Calculations on In2RuCo3Ti2 (space group Pn-3m, #224) with r2SCAN meta-GGA yield a magnetic moment of 0.00 μB/atom.
Calculations on sudburyite (PdSb) with r2SCAN+rVV10 yield a magnetic moment of 0.00 μB/atom.